DFT results

At the r2SCAN meta-GGA level, a-Fe45Al20Co20B15 (remark: a learned potential made the glass) shows a harmonic phonon specific heat at 100 K of 0.242 kJ/(kg K), a harmonic phonon specific heat at 150 K of 0.352 kJ/(kg K), a harmonic phonon specific heat at 200 K of 0.419 kJ/(kg K), a harmonic phonon specific heat at 250 K of 0.460 kJ/(kg K), a harmonic phonon specific heat at room temperature of 0.487 kJ/(kg K) and a harmonic phonon specific heat at 400 K of 0.519 kJ/(kg K).
According to r2SCAN+rVV10, amorphous Na34Si34Al32 oxide (remark: a learned potential made the glass) has a harmonic phonon specific heat at 500 K of 1.02 kJ/(kg K) and a harmonic phonon specific heat at 600 K of 1.08 kJ/(kg K).
At the r2SCAN+rVV10 level, amorphous Al72Ta28 oxide (remark: a learned potential made the glass) shows a harmonic phonon specific heat at 500 K of 0.596 kJ/(kg K) and a harmonic phonon specific heat at 600 K of 0.625 kJ/(kg K).
At the r2SCAN meta-GGA level, a-W58B37Co5 (remark: a learned potential made the glass) shows a harmonic phonon specific heat at 500 K of 0.201 kJ/(kg K) and a harmonic phonon specific heat at 600 K of 0.206 kJ/(kg K).
According to r2SCAN+rVV10, melt-quenched amorphous Al2O3-TiO2-HfO2 (22.8 mol% TiO2 and 14.6 mol% HfO2, balance Al2O3) (remark: a learned potential made the glass) has a harmonic phonon specific heat at 500 K of 0.794 kJ/(kg K) and a harmonic phonon specific heat at 600 K of 0.834 kJ/(kg K).
At the r2SCAN+rVV10 level, melt-quenched amorphous Sc2O3/Ta2O5-doped HfO2 (8 mol% Sc2O3 and 5.7 mol% Ta2O5) (remark: a learned potential made the glass) shows a harmonic phonon specific heat at 100 K of 0.122 kJ/(kg K), a harmonic phonon specific heat at 150 K of 0.183 kJ/(kg K), a harmonic phonon specific heat at 200 K of 0.231 kJ/(kg K), a harmonic phonon specific heat at 250 K of 0.266 kJ/(kg K), a harmonic phonon specific heat at room temperature of 0.293 kJ/(kg K) and a harmonic phonon specific heat at 400 K of 0.326 kJ/(kg K).
At the r2SCAN+rVV10 level, melt-quenched amorphous Te68Si20In12 (remark: a learned potential made the glass) shows a harmonic phonon specific heat at 100 K of 0.170 kJ/(kg K), a harmonic phonon specific heat at 150 K of 0.196 kJ/(kg K), a harmonic phonon specific heat at 200 K of 0.209 kJ/(kg K), a harmonic phonon specific heat at 250 K of 0.217 kJ/(kg K), a harmonic phonon specific heat at room temperature of 0.222 kJ/(kg K) and a harmonic phonon specific heat at 400 K of 0.227 kJ/(kg K).
At the r2SCAN+rVV10 level, melt-quenched amorphous Si0.61Al0.39O0.87N0.63 (remark: a learned potential made the glass) shows a harmonic phonon specific heat at 500 K of 0.980 kJ/(kg K) and a harmonic phonon specific heat at 600 K of 1.04 kJ/(kg K).
According to r2SCAN meta-GGA, melt-quenched amorphous W0.5Ta0.1B0.4 (remark: a learned potential made the glass) has a harmonic phonon specific heat at 500 K of 0.198 kJ/(kg K) and a harmonic phonon specific heat at 600 K of 0.204 kJ/(kg K).
At the r2SCAN+rVV10 level, melt-quenched amorphous SnO2-GeO2-In2O3-Ga2O3 (35.2 mol% GeO2, 13.8 mol% In2O3 and 11.9 mol% Ga2O3, balance SnO2) (remark: a learned potential made the glass) shows a harmonic phonon specific heat at 100 K of 0.176 kJ/(kg K), a harmonic phonon specific heat at 150 K of 0.261 kJ/(kg K), a harmonic phonon specific heat at 200 K of 0.327 kJ/(kg K), a harmonic phonon specific heat at 250 K of 0.378 kJ/(kg K), a harmonic phonon specific heat at room temperature of 0.416 kJ/(kg K) and a harmonic phonon specific heat at 400 K of 0.466 kJ/(kg K).
At the r2SCAN+rVV10 level, melt-quenched amorphous Al0.95La0.05O1.5 (remark: a learned potential made the glass) shows a harmonic phonon specific heat at 500 K of 0.921 kJ/(kg K) and a harmonic phonon specific heat at 600 K of 0.969 kJ/(kg K).
At the r2SCAN+rVV10 level, amorphous C78H22 at 2.063 g/cm³ (remark: a learned potential made the glass) shows a harmonic phonon specific heat at 500 K of 1.44 kJ/(kg K) and a harmonic phonon specific heat at 600 K of 1.64 kJ/(kg K).
According to r2SCAN+rVV10, amorphous Si30Ge18Te36Se16 (remark: a learned potential made the glass) has a harmonic phonon specific heat at 100 K of 0.195 kJ/(kg K), a harmonic phonon specific heat at 150 K of 0.237 kJ/(kg K), a harmonic phonon specific heat at 200 K of 0.261 kJ/(kg K), a harmonic phonon specific heat at 250 K of 0.276 kJ/(kg K), a harmonic phonon specific heat at room temperature of 0.285 kJ/(kg K) and a harmonic phonon specific heat at 400 K of 0.296 kJ/(kg K).
At the r2SCAN+rVV10 level, melt-quenched amorphous Se66Ge20Sb14 (remark: a learned potential made the glass) shows a harmonic phonon specific heat at 500 K of 0.292 kJ/(kg K) and a harmonic phonon specific heat at 600 K of 0.294 kJ/(kg K).
At the r2SCAN+rVV10 level, melt-quenched amorphous Al2O3-Na2O (35 mol% Na2O, balance Al2O3) (remark: a learned potential made the glass) shows a harmonic phonon specific heat at 500 K of 1.04 kJ/(kg K) and a harmonic phonon specific heat at 600 K of 1.09 kJ/(kg K).
At the r2SCAN+rVV10 level, melt-quenched amorphous Y2O3-SiO2-B2O3-Al2O3 (26.9 mol% Y2O3, 15.4 mol% B2O3 and 11.5 mol% Al2O3, balance SiO2) (remark: a learned potential made the glass) shows a harmonic phonon specific heat at 500 K of 0.748 kJ/(kg K) and a harmonic phonon specific heat at 600 K of 0.790 kJ/(kg K).
According to r2SCAN+rVV10, amorphous Al53Y47 oxynitride with 35% N (remark: a learned potential made the glass) has a harmonic phonon specific heat at 500 K of 0.654 kJ/(kg K) and a harmonic phonon specific heat at 600 K of 0.681 kJ/(kg K).
According to r2SCAN+rVV10, melt-quenched amorphous Se70Ge25S5 (remark: a learned potential made the glass) has a harmonic phonon specific heat at 100 K of 0.219 kJ/(kg K), a harmonic phonon specific heat at 150 K of 0.265 kJ/(kg K), a harmonic phonon specific heat at 200 K of 0.290 kJ/(kg K), a harmonic phonon specific heat at 250 K of 0.303 kJ/(kg K), a harmonic phonon specific heat at room temperature of 0.312 kJ/(kg K) and a harmonic phonon specific heat at 400 K of 0.320 kJ/(kg K).
According to r2SCAN meta-GGA, a-Co78P16Fe6 (remark: a learned potential made the glass) has a harmonic phonon specific heat at 100 K of 0.235 kJ/(kg K), a harmonic phonon specific heat at 150 K of 0.324 kJ/(kg K), a harmonic phonon specific heat at 200 K of 0.372 kJ/(kg K), a harmonic phonon specific heat at 250 K of 0.399 kJ/(kg K), a harmonic phonon specific heat at room temperature of 0.416 kJ/(kg K) and a harmonic phonon specific heat at 400 K of 0.434 kJ/(kg K).
According to r2SCAN+rVV10, melt-quenched amorphous Ge0.2As0.5Te0.3 (remark: a learned potential made the glass) has a harmonic phonon specific heat at 100 K of 0.197 kJ/(kg K), a harmonic phonon specific heat at 150 K of 0.233 kJ/(kg K), a harmonic phonon specific heat at 200 K of 0.250 kJ/(kg K), a harmonic phonon specific heat at 250 K of 0.259 kJ/(kg K), a harmonic phonon specific heat at room temperature of 0.264 kJ/(kg K) and a harmonic phonon specific heat at 400 K of 0.269 kJ/(kg K).
According to r2SCAN+rVV10, amorphous In66Si22Ge12 oxide (remark: a learned potential made the glass) has a harmonic phonon specific heat at 100 K of 0.183 kJ/(kg K), a harmonic phonon specific heat at 150 K of 0.265 kJ/(kg K), a harmonic phonon specific heat at 200 K of 0.328 kJ/(kg K), a harmonic phonon specific heat at 250 K of 0.377 kJ/(kg K), a harmonic phonon specific heat at room temperature of 0.414 kJ/(kg K) and a harmonic phonon specific heat at 400 K of 0.465 kJ/(kg K).
At the r2SCAN+rVV10 level, melt-quenched amorphous SnO2-Ga2O3-In2O3-ZnO (16.7 mol% Ga2O3, 12.3 mol% ZnO and 6.8 mol% In2O3, balance SnO2) (remark: a learned potential made the glass) shows a harmonic phonon specific heat at 500 K of 0.475 kJ/(kg K) and a harmonic phonon specific heat at 600 K of 0.491 kJ/(kg K).
At the r2SCAN+rVV10 level, melt-quenched amorphous B2O3-Al2O3-P2O5 (32 mol% Al2O3 and 23 mol% P2O5, balance B2O3) (remark: a learned potential made the glass) shows a harmonic phonon specific heat at 100 K of 0.287 kJ/(kg K), a harmonic phonon specific heat at 150 K of 0.442 kJ/(kg K), a harmonic phonon specific heat at 200 K of 0.578 kJ/(kg K), a harmonic phonon specific heat at 250 K of 0.696 kJ/(kg K), a harmonic phonon specific heat at room temperature of 0.796 kJ/(kg K) and a harmonic phonon specific heat at 400 K of 0.953 kJ/(kg K).
At the r2SCAN+rVV10 level, melt-quenched amorphous Al2O3-SiO2-ZrO2 (40.6 mol% SiO2 and 9 mol% ZrO2, balance Al2O3) (remark: a learned potential made the glass) shows a harmonic phonon specific heat at 100 K of 0.223 kJ/(kg K), a harmonic phonon specific heat at 150 K of 0.383 kJ/(kg K), a harmonic phonon specific heat at 200 K of 0.523 kJ/(kg K), a harmonic phonon specific heat at 250 K of 0.638 kJ/(kg K), a harmonic phonon specific heat at room temperature of 0.731 kJ/(kg K) and a harmonic phonon specific heat at 400 K of 0.862 kJ/(kg K).